{"formula": "PrCuSe₂", "sg": "P2₁/c", "xc": "r²SCAN", "electronic permittivity": 9.83, "ionic permittivity": 9.70, "refractive index": 3.13, "birefringence": 0.196, "reflectance below the gap": 0.267, "electronic polarisability [Å³ per formula unit]": 16.3}
{"formula": "half-Heusler TiNiGe", "sg": "F4̄3m", "xc": "r²SCAN", "electronic permittivity": 19.8, "ionic permittivity": 6.45, "refractive index": 4.45, "birefringence": 0.000, "reflectance below the gap": 0.401, "electronic polarisability [Å³ per formula unit]": 9.13}
{"formula": "Ni₂ScSbO₆", "sg": "R3", "xc": "PBEsol+U", "electronic permittivity": 4.79, "ionic permittivity": 8.11, "refractive index": 2.19, "birefringence": 0.022, "reflectance below the gap": 0.139, "electronic polarisability [Å³ per formula unit]": 14.5}
{"formula": "Sr₃HfV₂O₉", "sg": "C2", "xc": "r2SCAN+U and HSE06", "electronic permittivity": 4.90, "ionic permittivity": 44.8, "refractive index": 2.21, "birefringence": 0.043, "reflectance below the gap": 0.143, "electronic polarisability [Å³ per formula unit]": 24.9}
{"formula": "half-Heusler yttrium palladium bismuthide", "sg": "F4̄3m", "xc": "HSE06", "electronic permittivity": 20.0, "refractive index": 4.47, "birefringence": 0.000, "reflectance below the gap": 0.403, "electronic polarisability [Å³ per formula unit]": 15.4}
{"formula": "α-Ca(BH4)2", "sg": "Fddd", "xc": "HSE06", "electronic permittivity": 2.59, "refractive index": 1.61, "birefringence": 0.037, "reflectance below the gap": 0.055, "electronic polarisability [Å³ per formula unit]": 8.63}
{"formula": "TiRuIrGa", "sg": "F4̄3m", "xc": "HSE06", "electronic permittivity": 26.8, "refractive index": 5.17, "birefringence": 0.000, "reflectance below the gap": 0.457, "electronic polarisability [Å³ per formula unit]": 12.0}
{"formula": "hafnium titanate (HfTiO₄)", "sg": "Cmmm", "xc": "HSE06", "electronic permittivity": 5.01, "refractive index": 2.24, "birefringence": 0.214, "reflectance below the gap": 0.146, "electronic polarisability [Å³ per formula unit]": 9.40, "experiment": "HfTiO4 (orthorhombic, Pbcn): refractive index 2.08 (film, at 550 nm, as deposited, XPS Hf:Ti 0.48:0.52)"}
{"formula": "mullite-type Al₅O₆(BO₃)", "xc": "r²SCAN", "electronic permittivity": 2.58, "ionic permittivity": 3.90, "refractive index": 1.61, "birefringence": 0.024, "reflectance below the gap": 0.054, "electronic polarisability [Å³ per formula unit]": 13.5}
{"formula": "MnCrNbO₆", "sg": "P4₂nm", "xc": "HSE06", "electronic permittivity": 6.44, "refractive index": 2.54, "birefringence": 0.186, "reflectance below the gap": 0.189, "electronic polarisability [Å³ per formula unit]": 14.3}
{"formula": "Na₆Be₈O₁₁", "sg": "P1̄", "xc": "r²SCAN", "electronic permittivity": 2.49, "ionic permittivity": 7.17, "refractive index": 1.58, "birefringence": 0.043, "reflectance below the gap": 0.050, "electronic polarisability [Å³ per formula unit]": 20.4}
{"formula": "Ba₃GeO₅", "sg": "R3m", "xc": "HSE06", "electronic permittivity": 3.23, "refractive index": 1.80, "birefringence": 0.005, "reflectance below the gap": 0.081, "electronic polarisability [Å³ per formula unit]": 17.7, "experiment": "Ba3GeO5 (tetragonal): refractive index 1.9 (at 589 nm, least principal value)"}